[PBEsol] SrSnHgO2Cl2 (Cm): softest optical mode frequency at q = 0 (negative if unstable) = 60.99 1/cm, direction-averaged optical dielectric constant = 4.701, orientationally averaged refractive index in the long-wavelength limit = 2.168
[PBEsol] Hg2MgZn3S6 (Cm), shear strain of +4.5% between the [001] and [010] directions: softest optical mode frequency at q = 0 (negative if unstable) = 20.33 1/cm
[LDA] VWMoRu (F-43m): softest optical mode frequency at q = 0 (negative if unstable) = 135.1 1/cm
[PBEsol+D3] Mg3HgTe4 (P-43m), at a pressure of 8 GPa: softest optical mode frequency at q = 0 (negative if unstable) = -40.43 1/cm
[HSE06] BaPdAgGa (R3m): softest optical mode frequency at q = 0 (negative if unstable) = 51.99 1/cm
[LDA] half-Heusler TiIrAs (F-43m), at a pressure of 2 GPa: softest optical mode frequency at q = 0 (negative if unstable) = 215.8 1/cm
[HSE06] Ta3ZrW2 (P4/mmm): softest optical mode frequency at q = 0 (negative if unstable) = 50.85 1/cm
[PBEsol] Li2BaO2 (P-3m1): softest optical mode frequency at q = 0 (negative if unstable) = 140.6 1/cm, direction-averaged optical dielectric constant = 3.798, orientationally averaged refractive index in the long-wavelength limit = 1.949, birefringence (n_e − n_o) = -0.062
[PET-OMAD-S+D3(BJ) (machine-learned potential)] Hf2SnSSe5 (P3m1), +2.4% uniaxial strain parallel to [11-20]: softest optical mode frequency at q = 0 (negative if unstable) = 25.04 1/cm
[EDIP (force field)] 3C-SiC, +1% biaxial strain parallel to (111): softest optical mode frequency at q = 0 (negative if unstable) = 1078 1/cm
[rVV10] NiSe2 (P-3m1): softest optical mode frequency at q = 0 (negative if unstable) = 114.8 1/cm
[PET-OMAD-S+D3(BJ) (machine-learned potential)] CsYCdBr6 (P312) (remark: doubtful: it relaxed to a cell whose proportions differ from the given one's by over 8%): softest optical mode frequency at q = 0 (negative if unstable) = 14.13 1/cm
[SevenNet-0 (machine-learned potential)] BaSr5SSe3Te2 (Cm): softest optical mode frequency at q = 0 (negative if unstable) = 41.96 1/cm
[PET-OMat-S (machine-learned potential)] L12 Pt3Ag (Pm-3m): softest optical mode frequency at q = 0 (negative if unstable) = 109.8 1/cm
[PET-OMAD-S (machine-learned potential)] AlB2-type ScB2 (P6/mmm): softest optical mode frequency at q = 0 (negative if unstable) = 414.0 1/cm
[PET-OMat-S+D3(BJ) (machine-learned potential)] Cu2ZnSiSSe3 (Cm), -0.8% biaxial strain parallel to (001): softest optical mode frequency at q = 0 (negative if unstable) = 58.57 1/cm